{"formula": "ordered Hf0.5Zr0.5O2", "sg": "Pc", "case": "Ga-C pair (Ga_Hf–C_O), polar orthorhombic phase, Hf and Zr in alternate (001) planes, charge +1, on the O site with 2 Hf at 2.12 to 2.24 Å and 2 Zr at 2.15 to 2.26 Å, atom: Zr with 6 O at 2.03 to 2.27 Å and 1 C at 2.36 Å, 2.3 Å from the defect", "xc": "r2SCAN meta-GGA", "ground-state partial charge on zirconium from Bader analysis [e]": 2.56, "Bader charge difference Δq of Zr (defective minus pristine crystal) [e]": -0.12}
{"formula": "OH-terminated m-ZrO2(-111) (4.5 bridging OH nm⁻²)", "case": "surface Zr atom (bonded to 6 O, and to N of the adsorbate; 1.6 Å below the adsorbate-free surface's top heavy atom) beside intact adsorbed SiH2(NHtBu)2, adsorbed at an areal density of 0.75/nm²", "xc": "r2SCAN on r2SCAN+rVV10 geometries", "remark": "a bond of the surface opens", "initial-state Bader charge of Zr (no core hole) [e]": 2.63, "Bader charge on core-ionised Zr, counting the hole's positive charge [e]": 2.67}